DFT results

AuSbTe2 in P3m1 by DFT (r2SCAN) => density of states within about 0.2 eV of the Fermi energy 0.300 states/eV per atom
Al2O6TiY in P4/mmm by DFT (r2SCAN) => density of states within about 0.2 eV of the Fermi energy 0.131 states/eV per atom, spin polarisation of the electronic states near the Fermi level 100 %, highest spin moment of any atom 1.003 μB